{"formula": "CdSiN2", "sg": "I-42d", "xc": "LAK", "CBM effective mass [m_e]": 0.33}